{"formula": "a-In-Ga-O (cation ratio In:Ga = 1:5)", "case": "Ga atom (bonded to 4 O; 3.75 Å from the defect) at interstitial H (charge -1; as H on metal; nearest metals Ga at 1.6 Å, Ga at 2.3 Å, Ga at 2.4 Å, Ga at 2.8 Å and Ga at 3.0 Å)", "xc": "DFT (r2SCAN)", "remark": "such values missed their lab check; a learned potential made the glass; usually not the lowest form at this charge", "⁷¹Ga C_Q [MHz]": -21.0, "electric-field-gradient (EFG) asymmetry η": 0.34}
{"formula": "a-Ga-Zn-O (cation ratio Ga:Zn = 1:1)", "case": "Ga atom (bonded to 5 O; 3.95 Å from the defect) at an O vacancy holding one H (charge +1; as H on metal; the missing O was bonded to 1 Ga and 3 Zn; nearest metals Zn at 2.0 Å, Zn at 2.0 Å, Ga at 2.1 Å, Zn at 2.1 Å and Ga at 3.2 Å)", "xc": "LAK on r2SCAN geometries", "remark": "such values missed their lab check; a learned potential made the glass", "⁷¹Ga C_Q [MHz]": 11.4}
{"formula": "amorphous indium gallium zinc oxide with an atomic ratio of In:Ga:Zn = 1:2:1", "case": "Ga atom (bonded to 4 O; to 5 O without the defect; 2.26 Å from the defect) at an O vacancy (charge +2; the missing O was bonded to 1 In and 3 Ga; nearest metals In at 2.0 Å, Ga at 2.3 Å, Ga at 2.3 Å, Ga at 2.6 Å and Ga at 3.4 Å)", "xc": "LAK on r2SCAN geometries", "remark": "such values missed their lab check; a learned potential made the glass; includes a lasting rearrangement of the glass", "⁷¹Ga C_Q [MHz]": 16.4}
{"formula": "amorphous Ga-Zn oxide (Ga:Zn = 5:1)", "case": "Ga atom (bonded to 4 O at 1.84 to 1.90 Å) (the higher in coupling of 2 such), defect-free, quenched sample 7", "xc": "r2SCAN with semicore states", "remark": "such values missed their lab check; a learned potential made the glass; the sign means little, as η is near 1", "⁷¹Ga C_Q [MHz]": 19.8}
{"formula": "a-InGaZnO₄ model prepared by cooling at 3 K/ps", "case": "Ga atom (neighbours O at 1.82, 1.84, 1.88 and 1.89 Å; nearest metal Zn at 3.11 Å; 2.24 Å from the defect) at interstitial H (charge +1; as a hydroxyl; nearest metals Ga at 2.2 Å, Zn at 2.4 Å, Zn at 2.4 Å, Zn at 2.5 Å and In at 2.7 Å)", "xc": "DFT (r2SCAN)", "remark": "such values missed their lab check; a learned potential made the glass", "⁷¹Ga C_Q [MHz]": 16.2, "electric-field-gradient (EFG) asymmetry η": 0.40}
{"formula": "amorphous indium gallium zinc oxide with an atomic ratio of In:Ga:Zn = 1:4:1", "case": "Ga atom (with a share of the trapped electrons; neighbours O at 1.85, 1.87 and 1.96 Å; nearest metal Ga at 2.42 Å; 1.59 Å from the defect) at an O vacancy holding one H (charge -1; as H on metal; the missing O was bonded to 3 Ga; nearest metals Ga at 1.6 Å, Ga at 1.7 Å, Ga at 2.1 Å, Ga at 3.4 Å and Ga at 3.5 Å)", "xc": "HSE06 on r2SCAN geometries", "remark": "such values missed their lab check; a learned potential made the glass; metals trap two of the electrons, and in HSE06 such forms are almost never as stable as charge +1; the sign means little, as η is near 1", "⁷¹Ga C_Q [MHz]": 13.7, "electric-field-gradient (EFG) asymmetry η": 0.82}
{"formula": "a-In-Ga-O (cation ratio In:Ga = 1:2)", "case": "Ga atom (bonded to 4 O and 1 H; to 4 O without the defect; 1.97 Å from the defect) at an O vacancy holding two H (charge +2; as one H on metal and a hydroxyl; the missing O was bonded to 3 Ga; nearest metals Ga at 2.0 Å, Ga at 2.1 Å, Ga at 2.3 Å, Ga at 2.8 Å and Ga at 3.1 Å)", "xc": "HSE06 on r2SCAN geometries", "remark": "such values missed their lab check; a learned potential made the glass", "⁷¹Ga C_Q [MHz]": 24.2}
{"formula": "amorphous In-Ga-Zn oxide (In:Ga:Zn = 3:2:1)", "case": "Ga atom (bonded to 5 O at 1.85 to 2.15 Å), defect-free, quenched sample 6", "xc": "LAK on r2SCAN geometries", "remark": "such values missed their lab check; a learned potential made the glass", "⁷¹Ga C_Q [MHz]": -5.7}
{"formula": "a-Ga-Zn-O (cation ratio Ga:Zn = 2:1)", "case": "Ga atom (bonded to 4 O; 2.55 Å from the defect) at interstitial H (charge +1; as a hydroxyl; nearest metals Ga at 2.3 Å, Zn at 2.4 Å, Ga at 2.5 Å, Ga at 2.5 Å and Zn at 2.6 Å)", "xc": "HSE06 on r2SCAN geometries", "remark": "such values missed their lab check; a learned potential made the glass", "⁷¹Ga C_Q [MHz]": 13.3}
{"formula": "amorphous indium gallium zinc oxide with an atomic ratio of In:Ga:Zn = 5:1:6", "case": "Ga atom (bonded to 4 O; 3.93 Å from the defect) at an O vacancy (charge +2; the missing O was bonded to 1 In and 3 Zn; nearest metals Zn at 2.2 Å, In at 2.3 Å, Zn at 2.3 Å, Zn at 2.9 Å and Zn at 3.7 Å)", "xc": "DFT (r2SCAN)", "remark": "such values missed their lab check; a learned potential made the glass; includes a lasting rearrangement of the glass", "⁷¹Ga C_Q [MHz]": -16.6, "electric-field-gradient (EFG) asymmetry η": 0.71}
{"formula": "amorphous form of Ga₂O₃", "case": "Ga atom (with a share of the trapped electrons; neighbours O at 1.85, 1.93 and 1.99 Å; nearest metal Ga at 2.47 Å; 1.46 Å from the defect) at an O vacancy with one H 2.4 Å away (charge -1; as H on metal; the missing O was bonded to 4 Ga; the metals nearest to the vacant site are Ga at 1.2 Å, Ga at 1.5 Å, Ga at 3.2 Å, Ga at 3.4 Å and Ga at 3.4 Å)", "xc": "HSE06 on r2SCAN geometries", "remark": "such values missed their lab check; a learned potential made the glass; metals trap two of the electrons", "⁷¹Ga C_Q [MHz]": 26.1, "electric-field-gradient (EFG) asymmetry η": 0.46}
{"formula": "amorphous indium gallium zinc oxide with an atomic ratio of In:Ga:Zn = 3:1:1", "case": "Ga atom (bonded to 4 O at 1.85 to 1.86 Å), defect-free, melt-quenched sample 7", "xc": "r2SCAN with semicore states", "remark": "such values missed their lab check; a learned potential made the glass", "⁷¹Ga C_Q [MHz]": -14.9}